[r2SCAN meta-GGA] tetragonal Cs2PbZnBr6 (P4/mmm): density ρ = 4.663 g/cc, average nearest-neighbor distance ⟨dNN⟩ = 2.931 Å, length of lattice vector a = 5.768 Å, c = 10.89 Å, ⟨dNN⟩ (Zn site, 6-fold coordination) = 2.734 Å
[mBJ] monoclinic ScGaSi2O7 (C2): theoretical lowest direct bandgap = 6.071 eV
[DFT (PBEsol)] monoclinic InGa2P3 (Cm), uniaxial strain ∥ [100]: +0.75%: mean atomic volume = 21.8 Å3/atom
[GFN1-xTB (tight binding)] rhombohedral CuAgBr2 (R3m), uniaxial strain ∥ [0001]: -1%: strain energy Es = 0.317 meV per atom, uniaxial tensile stress (negative in compression) = -0.358 GPa
[DFT-LDA] Bi2TeI2, 2D sheet: workfunction = 4.74 eV
[SevenNet-l3i5 (machine-learned potential)] trigonal beryllium chloride (BeCl2) (P3_121): frequency of the lowest Γ-point optical mode (negative values denote imaginary frequencies) = 46.55 cm^-1
[PBE+D3(BJ)] orthorhombic Li3NO4 (Pnma) (remark: doubtful): directional harmonic mean hole mass ⟨1/mh*⟩⁻¹ = 4.264 mₑ
[PET-OMat-S (machine-learned potential)] tetragonal ordered Mn3Ge0.5Si0.5 (P4/mmm) (remark: not the ground state): B0 = 143 GPa
[PBE+D3(BJ)] triclinic MgCd2HgS4 (P1), P1 site ordering, fraction of unlike pairs = 56% (remark: doubtful: it includes the strain energy of another functional's geometry): E_form = -0.79 eV atom⁻¹
[SevenNet-0 (machine-learned potential)] Na2TaNbO6 (R-3): mean atomic volume = 12.3 Å3/atom
[LDA (VWN)] tetragonal ordered Si0.5Ge0.5 (I-4m2): electronic DOS in a window of about ±0.2 eV centered on the Fermi energy = 0.377 states/eV per atom, Fermi velocity averaged over the Fermi surface = 13.03 10⁵ m/s
[DFT-LDA] aphthitalite (K3NaS2O8), (10-10) in-plane biaxial strain of +1.2%: theoretical band-gap energy = 5.21 eV
[r2SCAN meta-GGA] tetragonal La3Ni2B2N3 (I4/mmm), (001) plane strained biaxially by +2.4%, remaining dimensions unchanged: average nearest-neighbor distance ⟨dNN⟩ = 2.049 Å, shortest La–neighbor distance in the first coordination shell = 2.556 Å, maximum distance from La to its first-shell neighbors = 2.721 Å
[WC] tetragonal MnFe2Al (I4/mmm): magnetic moment = 0.00 μ_B/atom [experimental value: MnFe2Al (L2_1, Fm-3m): saturation moment per atom 0.395 μB]
[r²SCAN+rVV10] monoclinic RuPdGeSi (P2_1) (remark: doubtful: it includes the strain energy of another functional's geometry): E_form = -0.42 eV atom⁻¹
[DFT (PBEsol)] monoclinic Mg2CdZn3O6 (Cm) (remark: doubtful: two programs disagree under PBEsol): directional harmonic mean hole mass ⟨1/mh*⟩⁻¹ = 0.691 mₑ
[revPBE+D3(BJ)] Bi2SSeTe (P2/m) (remark: doubtful: it includes the strain energy of another functional's geometry): relative energy vs. the R3m ordering with 100% heteroatomic pairs = 3.485 meV per atom
[rev-vdW-DF2] monoclinic Sn8S3Se3Te2 (Pm), uniaxial strain ∥ [100]: -1.5%: length of lattice vector a = 4.526 Å, b = 4.217 Å, c = 23.24 Å, density ρ = 5.757 g/cc, average nearest-neighbor distance ⟨dNN⟩ = 2.750 Å, shortest Se–neighbor distance in the first coordination shell = 2.755 Å
[PET-OMat-S (machine-learned potential)] rhombohedral Ru4Ge3C (R3), uniaxial [0001] strain of +1.5%, laterally clamped: frequency of the lowest Γ-point optical mode (negative values denote imaginary frequencies) = 111.2 cm^-1
[Stillinger-Weber (force field)] tetragonal Cd5S2Se2Te (I-4m2): mean atomic volume = 27.6 Å3/atom
[PET-OMAD-S (machine-learned potential)] monoclinic YSc2AlN4 (P2/m): mean atomic volume = 11.4 Å3/atom
[DFT (PBEsol)] tetragonal TiVO4 (P-42_1m): E_form = -2.71 eV atom⁻¹
[DFT (PBEsol)] hexagonal manganese sulfide (MnS) (P6_3/mmc) (remark: not the ground state; doubtful): electronic DOS in a window of about ±0.2 eV centered on the Fermi energy = 0.594 states/eV per atom, largest on-site spin moment = 1.948 μ_B [experimental value: MnS (α, Fm-3m): ordered moment 5 μB (for Mn, low temperature, neutron diffraction)]
[r²SCAN+rVV10] rocksalt tin arsenide: Fermi velocity averaged over the Fermi surface = 14.85 10⁵ m/s